First-principles data

## MgLu2TiO6 (P21/c)
HSEsol results
calculated widest gap near the Fermi level: 5.099 eV
calculated gap between filled and empty levels: 5.099 eV

## Li<sub>2</sub>CdSiS<sub>3</sub>Te (Cm)
HSE06 results
calculated band gap: 2.71 eV

## Fr<sub>2</sub>TlAlF<sub>6</sub> (Fm-3m)
HSE06 results
calculated band gap: 6.78 eV

## CoGa<sub>2</sub>Al<sub>6</sub> (Immm)
r2SCAN+rVV10 results
energy of formation: -0.15 eV/atom

## Cs2ScTlI6 (R-3), Se substituting for I, 1 in 18
HLE17 results
remark: doubtful: the moment doesn't fit the electron count, so bands are partly filled on this k-mesh
calculated widest gap near the Fermi level: 1.062 eV
calculated gap between filled and empty levels: 0.941 eV

## Ni<sub>3</sub>Sb<sub>2</sub>As<sub>2</sub> (P2<sub>1</sub>/c)
HISS results
calculated band gap: 0.00 eV

## Zr6PS9Te2, sheet, far pair
r2SCAN results
lattice constant a: 12.89 Å
lattice constant b: 22.59 Å
height between the outermost atoms: 3.576 Å
shortest distance between the two P atoms: 5.941 Å

## (10-10) V<sub>3</sub>Cr<sub>3</sub>Ge<sub>2</sub> surface (R32), 5.6 Å film
PET-OMat-S (machine-learned potential) results
surface energy: 2.44 J/m2

## Ti4Ir7Ge6 (Im-3m), neutral Ge-on-Ir antisite (6-fold site), 34-atom cell
HSE06 results
density of states within about 0.4 eV of the Fermi level: 0.450 states/eV per atom

## CaMg<sub>2</sub>Cu<sub>4</sub> (I4/mmm)
AM05 results
density of states within about 0.4 eV of the Fermi level: 0.386 states/eV per atom

## CrPt<sub>2</sub>Al (P4/mmm)
r2SCAN-L results
remark: doubtful: it includes the strain energy of another functional's geometry
energy of formation: -0.61 eV/atom

## ζ-diniobium pentoxide, Ge dopant on a Nb site, 1 in 8
r2SCAN results
substitution energy: 6.55 eV

## Li2ZnGeO4 (Pmn21), neutral Li vacancy, 32-atom cell, from the pure elements
PBEsol results
defect formation energy: 5.42 eV

## Co<sub>2</sub>Cu<sub>5</sub> (C2/m)
r2SCAN+rVV10 results
volume: 11.1 Å³/atom

## Rb<sub>2</sub>PdO<sub>2</sub> (Cmc2<sub>1</sub>)
r2SCAN results
mean electron mass: 2.38 m_e

## Mo<sub>3</sub>S<sub>5</sub>Te (Cm), freestanding sheet, 2 layers
r2SCAN+D3(BJ) results
remark: doubtful
electron affinity: 3.83 eV

## Au<sub>6</sub>AgIn<sub>2</sub>, (100) surface slab, about 9 Å thick
r2SCAN results
density of states within about 0.2 eV of the Fermi level: 0.333 states/eV per atom

## K<sub>4</sub>HClBr<sub>2</sub> (P2/m), neutral Br monovacancy (site 2 of 2), 32-atom cell, from the pure elements
MACE-MPA-0+D3(BJ) (machine-learned potential) results
defect formation energy: 4.70 eV

## (100) ZnIn<sub>2</sub>SnSb<sub>4</sub> surface (I-42m), 6.4 Å film
HSE06 results
calculated band gap: 0.56 eV

## tungsten(IV) sulfide (R-3m)
r2SCAN+D3(BJ) results
remark: doubtful
lattice constant c: 18.14 Å

## (010) In<sub>2</sub>TiF<sub>6</sub> surface (C2/m), 11.3 Å film
r2SCAN results
surface energy: 0.15 J/m2

## (001) YCoAl<sub>2</sub> surface (Cmcm), 3.5 Å film
HSE06 results
remark: doubtful
work function: 3.48 eV

## rock-salt indium(II) selenide, Ca dopant on an In site, 1 in 16
HSE06 results
density of states within about 0.4 eV of the Fermi level: 0.370 states/eV per atom

## (100) CaNi<sub>2</sub>Ga<sub>2</sub> surface (P4/nmm), 6.2 Å film
HISS results
remark: doubtful: it includes the strain energy of another functional's geometry
surface energy: 1.17 J/m2

## Ca<sub>4</sub>Ti<sub>4</sub>O<sub>11</sub> (Pm), neutral Li interstitial, 38-atom cell
PBEsol results
density of states within about 0.4 eV of the Fermi level: 0.285 states/eV per atom
net spin moment of the cell: 0.000 μB
largest spin moment on one atom: 0.000 μB

## Ba2P7I (P21/m), Se substituting for P (site 5 of 5), 1 in 28
HSE06 results
calculated widest gap near the Fermi level: 0.919 eV
calculated gap between filled and empty levels: 0.919 eV
net spin moment of the cell: 1 μB
largest spin moment on one atom: 0.199 μB

## antiferrodistortive strontium titanium trioxide, vanadium dopant on a Sr site, 1 in 8
r2SCAN+rVV10 results
remark: doubtful: differences from other cells or methods may come from unequal k-meshes, smearings or other settings
largest spin moment on one atom: 2.428 μB

## (11-20) ZnInAsSe surface (R3m), 8.3 Å film
r2SCAN+SOC results
remark: doubtful: it includes the strain energy of another functional's geometry
surface energy: 0.45 J/m2

## LaAu<sub>4</sub>ZnAl<sub>2</sub> (R-3m), Ga dopant on a Zn site, 1 in 4
MACE-MPA-0 (machine-learned potential) results
substitution energy: 0.24 eV

## La<sub>2</sub>Pd<sub>6</sub>SnGe (C2/m)
HSE06 results
density of states within about 0.4 eV of the Fermi level: 0.357 states/eV per atom
energy of mixing from LaPd3Ge and LaPd3Sn in the Imma structure: 1.281 meV/atom

## Mo<sub>2</sub>IrRh (Pmm2), neutral Mo on the Rh site, 32-atom cell
LDA results
density of states within about 0.4 eV of the Fermi level: 0.827 states/eV per atom

## (110) ZrTiCu surface (I4mm), 8.6 Å film
PBEsol results
surface energy: 2.04 J/m2